First-principles data

We ran revTPSS on Ni4Ga2AlSi4P (No. 111) and found that its net magnetic moment is 0.00 μB per atom.
When Cs11LiPd6I12Cl24 (No. 1) is calculated with HSEsol, the net magnetic moment is 0.00 μB per atom.